Calculated properties

Crystal, Space group, System, Theory, Remark, Result
periclase (magnesium monoxide), -, "Ni incorporated on the Mg sublattice, lowest-energy configuration for each charge state", DFT-HSE06, the supercell may bias an open shell's anisotropy; not checked against measurements, "triply degenerate eigenvalue of the elastic dipole tensor (q = 0, > 0 for dilatation of the crystal) -0.6 eV"
NH₃* dissociation to NH₂* + H* on Cl/Rh(211) with 5.6 Cl atoms/nm², -, cell cross-section 1.07 nm^2, harmonic transition-state theory on RPBE//rev-vdW-DF2, "the barrier may be too high, as the path starts above the reactants' lowest state; the layer rearranges into a higher form than its reference, and a lower one may exist", log10 k_f(200 °C) in s⁻¹ -4.5; log10 k_f(300 °C) in s⁻¹ -1.5; log10 k_f(400 °C) in s⁻¹ 0.7; base-10 logarithm of the per-site reverse rate constant in s⁻¹ at 300 °C and unit coverages 5.0
wurtzite gallium mononitride, #186, "O incorporated on the N sublattice next to a Ga vacancy, total spin moment of 1 μB in the +1 charge state and 2 μB in the 0 charge state", DFT-HSE06, the spin is unsure; may be a broken-symmetry spin state; such values missed their lab check, "lattice relaxation energy in charge state +1, starting from the relaxed structure of charge state 0 0.61 eV; HR factor, q = +1, starting at the q = 0 geometry 15; effective phonon frequency ħΩ for charge state +1 in the +1/0 configuration coordinate diagram 34 meV; lattice relaxation energy in charge state 0, starting from the relaxed structure of charge state +1 0.47 eV; HR factor, q = 0, starting at the q = +1 geometry 12; effective phonon frequency ħΩ for charge state 0 in the +1/0 configuration coordinate diagram 32 meV"
tetragonal rutile tin(IV) oxide, -, "S incorporated on the O sublattice, charge +1, spin 1/2, about C2v symmetry, nucleus: O with 3 Sn at 2.06 to 2.08 Å, 2.98 Å from the atom with the most spin, mean of 4 alike", DD-PBE0 on HSE06 geometries, this charge is never the stable one, isotropic hyperfine parameter a for ¹⁷O -5.88 MHz; uniaxial hyperfine constant b of the oxygen-17 nucleus (A∥ = a + 2b) -5.30 MHz; oxygen-17 quadrupole coupling constant (QCC) 6.32 MHz; ∫(ρ↑ − ρ↓) dV over the atom's Voronoi cell 0.031 electrons
pristine molybdenum (110) substrate, -, "surface Mo atom (bonded to 10 Mo, and to Mg of the adsorbate; 0.1 Å below the adsorbate-free surface's top heavy atom) beside intact adsorbed MgCp2, coverage = 0.89/nm2", r²SCAN ΔSCF on r²SCAN+rVV10 geometries, "its lab check passed, but had no case like this; partly dissociated, with a bond stretched by over 18%", "E_B(Mo 3d5/2) (E_F = 0, calibrated to one experimental line) 227.44 eV; Mo 3d5/2 binding energy shift relative to the substrate peak -0.46 eV; initial-state component of the Mo 3d5/2 binding energy shift with respect to the substrate line -0.39 eV; relaxation contribution to the Mo 3d5/2 chemical shift with respect to the substrate peak -0.07 eV"
α-cristobalite SiO2(101) with 4.9 single silanols per nm², -, "reaction O-Zr(NMe2)3* + N2H4 → O-Zr(NMe2)2(NHNH2)* + HNMe2 (co-reactant's ligand exchange; following O-H* + Zr(NMe2)4 → O-Zr(NMe2)3* + HNMe2; the grafted Zr is bonded to one O and one OH of the surface), 1.63 nm² cell", HSE06-D3(BJ)//r²SCAN+rVV10, not checked against measurements; the starting surface has a lower form, "energy of adsorption of the unreacted species (exothermic taken as negative) -0.83 eV; reaction energy at the best site found, after byproduct desorption and relative to the separated reactants -0.42 eV"
m-hafnium(IV) oxide, -, "La incorporated on the Hf sublattice next to S incorporated on the O sublattice, lowest-energy configuration for each charge state", DFT-HSE06, not checked against measurements, "formation energy change ΔE_form at the VBM for defect charge +1 and a -1.5% hydrostatic change in cell volume 361 meV; formation energy change ΔE_form at the VBM for defect charge +1 and a +1.5% hydrostatic change in cell volume -390 meV; strain-induced shift in formation energy under -2% in-plane biaxial strain on (001), q = +1, E_F = E_VBM 966 meV; strain-induced shift in formation energy under +2% in-plane biaxial strain on (001), q = +1, E_F = E_VBM -975 meV; ΔE^f (q = +1, E_F = E_v, σ ∥ [100], ε = -1%) 131 meV; ΔE^f (q = +1, E_F = E_v, σ ∥ [100], ε = +1%) -144 meV"
AlH(CH3) adsorbed on Al-terminated RuAl(100) precovered with 2.5 Me-amd per nm², -, "1.61 nm² cell, Me-amd: N,N'-dimethylacetamidinate", RPBE//rev-vdW-DF2, the same calculation in rev-vdW-DF2 missed its lab check on clean surfaces, energy of formation from Al(s) and CH₄(g) 1.04 eV
"indium gallium oxide (amorphous, 1 In per 1 Ga)", -, "In atom (bonded to 5 O; 2.65 Å from the defect) at interstitial H (charge +1; as a hydroxyl; nearest metals Ga at 2.5 Å, In at 2.6 Å, In at 2.9 Å, Ga at 3.1 Å and Ga at 3.2 Å)", LAK on r²SCAN geometries, "such values missed their lab check, which had only other elements; a learned potential made the glass", C_Q(¹¹⁵In) 251 MHz
cubic gallium monoarsenide, -, "N incorporated on the As sublattice next to Se incorporated on the As sublattice, charge 0, spin 1/2, about Cs symmetry, nucleus: Ga with 1 N at 2.06 Å and 3 As at 2.50 to 2.52 Å, 3.36 Å from the atom with the most spin, mean of 2 alike", DFT-HSE06, this charge is never the stable one; the cell is far too small for this state; the isotropic part lacks core polarization, ⁶⁹Ga isotropic hyperfine coupling 478 MHz; Ga-69 dipolar hyperfine constant A_dip (A∥ = A_iso + 2A_dip) 3.71 MHz
CH₃OH* dissociation to CH₂OH* + H* on O/Ru(0001) with 11.8 O atoms/nm², -, cell cross-section 1.02 nm^2, optB88-vdW//rev-vdW-DF2, "the same calculation in rev-vdW-DF2 missed its lab check on clean surfaces' barriers; the barrier may be too high, as the path starts above the reactants' lowest state", reaction barrier measured from the adsorbed reactant 1.37 eV; E_TS − E(separately adsorbed products) 0.61 eV; apparent activation energy relative to the gas-phase reactant 0.56 eV; ΔE_TS relative to the clean surface (gas-phase reference for both) 0.57 eV
clean TiN(100), -, "ordered monolayer of the carboxylic acid C19H38O2 (R-COOH → RCOO* + ½ H2, R = octadecyl), 3.74 molecules/nm², 1 per cell", rev-vdW-DF2, this kind of calculation missed its lab check; such changes were mostly too negative, coating-induced work function change 0.14 eV
"indium zinc oxide (amorphous, 1 In per 2 Zn)", -, "Zn atom (bonded to 4 O and 1 H; to 4 O without the defect; 1.70 Å from the defect) at an O vacancy holding one H (charge -1; as H on metal; the missing O was bonded to 4 Zn; nearest metals Zn at 1.6 Å, Zn at 1.6 Å, Zn at 1.8 Å, Zn at 2.1 Å and Zn at 3.3 Å)", LAK on r²SCAN geometries, "such values missed their lab check; a learned potential made the glass; it may ionize in a larger cell; metals trap two of the electrons, and in HSE06 such forms are almost never as stable as charge +1", ⁶⁷Zn quadrupolar coupling constant C_Q 21.1 MHz
gaseous In(OMe)3, -, name: trimethoxoindium, binary-encounter-Bethe (BEB) theory on G0W0 levels//ωB97X-D3(BJ), not checked against measurements, 12 eV total electron ionisation (EI) cross-section 0.701 Å²; 15 eV total electron ionisation (EI) cross-section 2.23 Å²; 20 eV total electron ionisation (EI) cross-section 6.02 Å²; 30 eV total electron ionisation (EI) cross-section 11.7 Å²; 50 eV total electron ionisation (EI) cross-section 17.2 Å²; 70 eV total electron ionisation (EI) cross-section 18.7 Å²
Y on Hf's site near the interface of monoclinic HfO2(001) on amorphous SiO2, -, "site bonded to 7 O atoms, 0.9 Å on the monoclinic HfO₂ side of interface 2", TASK, one site in one model; a metastable level in HSE06; involves a charge at which the stack's own anions bond to each other; the same calculation in HSE06 missed its lab check, (+1/0) charge transition level above the VBM of monoclinic HfO₂ 0.60 eV
SiH3CH3 adsorbed on Ni/Si-terminated NiSi(111) precovered with 8.6 CO per nm², -, 1.16 nm² cell, r²SCAN+rVV10//rev-vdW-DF2, the same calculation in rev-vdW-DF2 missed its lab check on clean surfaces; the surface itself rearranges, adsorbate binding energy (negative = attractive) -0.37 eV; shift in adsorption energy vs. the clean surface (positive if weaker) 0.05 eV
a single Fe adatom at a B step (with a triangular microfacet) of Ir(111), -, -, r²SCAN+rVV10, -, relative energy of the lower-edge step site (terrace = 0) -0.843 eV
SiH₂CH₃/Si-terminated NbSi₂(101̄2) with an Cl precoverage of 9.1 nm⁻², -, cell cross-section 1.53 nm^2, rev-vdW-DF2, "the surface itself rearranges; the layer rearranges into a higher form than its reference, and a lower one may exist; the layer has a lower arrangement that the search missed; the search may have missed a lower arrangement of the layer; may include a further rebuilding of the surface", shortest adsorbate-surface Si-Si bond length 2.37 Å; d_C–H of the adsorbed species 1.10 Å; d_C–Si of the adsorbed species 1.88 Å; longest Si–H bond in the adsorbed species 1.50 Å
phosphorus occupying an indium lattice site near the interface of Al₂O₃ on In-terminated InP(001), -, "0.4 Å into the InP from interface 1, the upper cation-terminated (001) face of InP against Al2O3, at a site bonded to 3 O + 2 P, Fermi level at the VBM of InP, against black P and tetragonal In", HISS, one site in one model; includes a wider rearrangement of the stack; a hybrid's energy for a metal is a doubtful reference; not checked against measurements, defect formation energy E_f for q = +2 -0.80 eV
Al on Ga's site near the interface of amorphous SiO2 on β-Ga2O3(-201), -, 2.5 Å into β-Ga₂O₃ from interface 1, TASK, one site in one model; shallow levels aren't counted, stable charge across the gap of β-Ga2O3 0.00 e
pristine (010) surface of β-Ga₂O₃, -, "ordered monolayer of the thiol C18H38S (R-SH → RS* + H*, R = octadecyl, H* on a surface anion), 1.46 molecules/nm², 1 per cell", rev-vdW-DF2, includes a rearrangement of the surface, gauche defect count of the molecular tails 0 per cell; average number of molecule–surface bonds 1 per molecule; adsorbate–surface S–Ga bond length 2.23 Å
"bare cubic TaN(100), distorted", -, "surface Ta atom (bonded to 5 N, and to N of the adsorbate; 0.7 Å below the adsorbate-free surface's top heavy atom) beside intact adsorbed trisilylamine, coverage 0.65 per nm²", r²SCAN+rVV10, "the thin slab distorts; the surface is metastable, as it has a lower form; at best metastable, as a reacted form is lower; a bond of the surface opens", shortest Ta-N bond distance 2.19 Å; distance from Ta to its farthest bonded N neighbor 2.39 Å; interatomic distance of the Ta-N bond (substrate to adsorbate) 2.31 Å
a single Au adatom at a close-packed step of fcc Co(100), -, -, r²SCAN+rVV10, this method missed its lab check on barriers, "diffusion barrier for hops on the terrace above the step 0.403 eV; ledge diffusion barrier, hopping at the foot of the step 0.185 eV; step-down diffusion barrier via the hopping mechanism, relative to the upper-edge site 0.541 eV; step-edge (Ehrlich–Schwoebel) barrier for interlayer hopping, descent saddle minus terrace saddle 0.120 eV; step-descent barrier by exchange, from the upper step edge 0.793 eV; ESB for descent by exchange (descent transition state relative to terrace transition state) 0.372 eV"
otherwise H-passivated (110) surface of Si, -, "band of the Si-H stretch of SiH2 bonded to Ge and Si (2 modes per cell) at the reacting site after the step Si2H6(g) → Si2H5* + H* (at two bonded surface atoms (bare Si and bare Ge)), supercell cross-section 1.3 nm²", DFT-PBEsol, not checked against measurements; the product may have lower forms, per-cell infrared absorption intensity for light polarized normal to the surface 7.4 km/mol